crystal	symmetry	case	theory	remark	result
RbCrVCl$_{6}$	-	film, in (11-20) orientation,, about 9 Å thick	r2SCAN meta-GGA	-	largest spin moment on one atom 3.150 μB
SrYAuSe$_{3}$(010) surface	P2$_{1}$/m, #11	8.2 Å film	PET-OMat-S (machine-learned potential)	-	surface energy 0.4 J/m2
ordered PbS$_{0.8}$Se$_{0.2}$	I4/m, #87	-	r2SCAN meta-GGA	-	volume 27 Å³/atom
BaNiO2	Cmcm, no. 63	Ir replacing Ni (IrNi), doped with 25% iridium	HSE06 hybrid DFT	doubtful	calculated widest gap near the Fermi level 1.236 eV
MgTaNi$_{2}$	P4/mmm, #123	Zr on the Ta site, 1 in 8	r2SCAN meta-GGA	-	substitution energy -0.3 eV
Sc6RuGa2	P-62m	-	PET-OMat-S (machine-learned potential)	without LO-TO splitting	highest zone-center phonon 236 cm-1
Nb$_{12}$Al$_{3}$Sn	Pmmm, #47	-	optPBE-vdW	-	density of states within about 0.4 eV of the Fermi level 1.195 states/eV per atom
CrNi$_{3}$	P6$_{3}$/mmc, #194	neutral Cr vacancy defect, 24-atom cell	PBEsol+DMFT	-	largest lasting moment of a d shell in the paramagnet 2.172 μB; largest instantaneous moment of a d shell 2.926 μB
Mg$_{4}$HgSeTe$_{4}$	I-4, #82	-	PET-OMat-S+D3(BJ) (machine-learned potential)	-	formation energy -0.7 eV/atom
SmCuSb$_{2}$	P4/nmm, #129	-	HISS	-	magnetic moment 1.5 μB/atom
HfTi$_{3}$Ge$_{2}$Si$_{6}$	C2, #5	As on the Ge site (10-fold site), 1 in 6	HISS	-	density of states within about 0.4 eV of the Fermi level 0.245 states/eV per atom
Ag$_{5}$Al$_{2}$(110) surface	I4/mmm, #139	8.7 Å film	r2SCAN meta-GGA	-	surface energy 1.0 J/m2
ordered BiI$_{2.5}$Br$_{0.5}$	P1, #1	-	rVV10	-	volume 42 Å³/atom
CdZnSeTe	Cc	(010) surface, 4.3 Å film	HISS	-	calculated band gap 3.3 eV
Pt2NiPdS8	P-1	-	r²SCAN+D3(BJ)	-	bulk modulus 47 GPa
SrCa$_{2}$ZnO$_{4}$	Cmcm, #63	Al on the Zn site, 1 in 4	r2SCAN meta-GGA	-	substitution energy -1.4 eV
Ta6WC7	C2/m	neutral C vacancy (site 3 of 4), 56-atom cell, from the pure elements	r2SCAN meta-GGA	doubtful	formation energy 0.4 eV
CaRh$_{2}$Al$_{2}$	P4/nmm, #129	-	r2SCAN meta-GGA	-	density of states within about 0.2 eV of the Fermi level 0.346 states/eV per atom
Pd$_{8}$AuSn$_{2}$	Immm, #71	neutral Pd vacancy defect (next to 1 Au, 8 Pd and 3 Sn), 33-atom cell	r2SCAN meta-GGA	-	mean outward shift of the defect site's first shell of neighbours -0.042 Å; largest shift of a host atom 0.110 Å
NbV$_{2}$Ru$_{6}$Zn$_{3}$	Immm, #71	-	DFT (PBEsol)	-	calculated band gap 0.0 eV
L10 VRh(101) surface	-	6.5 Å film	HSE06 hybrid DFT	-	calculated band gap 0.0 eV
Ag$_{2}$WSe$_{4}$	-	two-dimensional crystal	BEEF-vdW	-	calculated widest gap near the Fermi level 1.178 eV; calculated gap between filled and empty levels 1.178 eV
Ni$_{2}$Cu$_{7}$	P-62m, #189	neutral Cu on the Ni site, 27-atom cell, Ni-rich	MACE-MPA-0 (machine-learned potential)	-	formation energy -0.2 eV
Zr2N2Te	P63/mmc	Cl substituting for Te, 1 in 6	HSE06 hybrid DFT	doubtful: it includes the strain energy of another functional's geometry	substitution energy -1.1 eV
Co$_{7}$Pd$_{4}$Ni$_{3}$	P3m1, #156	-	r2SCAN meta-GGA	-	elastic constant C13 127.4 GPa; elastic constant C33 328.1 GPa; elastic constant C44 47.51 GPa; largest spin moment on one atom 2.052 μB; Poisson's ratio (Hill average) 0.342
scheelite-type YVO4	I41/a	neutral O interstitial, 24-atom cell, from the pure elements	LAK	doubtful: it includes the strain energy of another functional's geometry	formation energy 2.0 eV
Ta2Rh3	Fdd2	neutral O interstitial, 30-atom cell, Rh-rich	MACE-MPA-0 (machine-learned potential)	-	formation energy -1.4 eV
Rb$_{2}$N$_{3}$I	P4/mbm, #127	As on the N site (5-fold site), 1 in 12	HSE06 hybrid DFT	-	calculated widest gap near the Fermi level 3.427 eV; calculated gap between filled and empty levels 3.427 eV
Y$_{4}$SiSe$_{3}$(100) surface	I4/mmm, #139	11.4 Å film	r2SCAN meta-GGA	doubtful	work function 2.8 eV
cesium tetrafluoroantimonate(III)	C2, #5	(100) facet, 7.5 Å film	r²SCAN+D3(BJ)-ATM	-	calculated band gap 4.8 eV
YScInN$_{3}$	Imm2, #44	neutral Sc on the Y site, 30-atom cell, from the pure elements	r2SCAN meta-GGA	doubtful: it includes the strain energy of another functional's geometry	formation energy -0.4 eV
CoPt$_{3}$	-	film, in (111) orientation,, about 11 Å thick	HSE03	-	calculated band gap 0.0 eV